Computed values

Q: What does HSE give for strontium yttrium scandium oxide (SrYScO4) [Pnma]?
A: The calculated band gap Eg is 5.16 eV.

Q: What does r²SCAN give for BaV2O6 [C222]?
A: The V/N is 15.8 Å^3/atom.